According to optB88-vdW, a 2D sheet of monoclinic ReWSe4 (space group Cm) (N = 2 layers) has a workfunction of 4.37 eV. According to DFT-PBEsol, a (001) film of Sr2FeO4 (about 12 Å thick (on the ordered crystal's own axes), with Cd for the outermost Sr) has a workfunction of 4.63 eV.